| Compound | Space group | Method | Remark | Heat of formation [eV per atom] |
|---|---|---|---|---|
| GaB2AsSb2 | P3m1 | DFT-PBE | - | 0.34 |
| ordered AgIn$_{0.5}$Al$_{0.5}$Se$_{2}$ | Aem2, No. 39 | DFT-PBE | doubtful: it includes the strain energy of another functional's geometry | -0.47 |
| ordered Hf$_{0.5}$Zr$_{0.5}$C | Fd$\bar{3}$m, No. 227 | RPBE | doubtful: it includes the strain energy of another functional's geometry | -0.94 |
| HfNbSi$_{2}$ | R$\bar{3}$m, No. 166 | DFT-r2SCAN | - | -0.42 |
| KAuSeO$_{6}$ | P312, No. 149 | MS2 | doubtful: it includes the strain energy of another functional's geometry | -0.57 |
| Fe2Cr2O7 | C2/m | PBE+U | - | -1.70 |
| ordered AlP$_{0.8}$As$_{0.2}$ | R3m, No. 160 | DFT-r2SCAN | doubtful: it includes the strain energy of another functional's geometry | -0.72 |
| CoPd$_{2}$Mn | Cm, No. 8 | MACE-MPA-0 (machine-learned potential) | - | -0.03 |